crystal  space group  functional  result
hexagonal Cu₃Ta₇O₁₉  P6₃/m  r²SCAN+U  ρ_calc 8.60 g/cm^3; E_hull (compound itself excluded from the hull) 9 meV per atom
monoclinic HgBe₇Te₈  Cm  r²SCAN+rVV10  formation energy per atom -0.38 eV atom⁻¹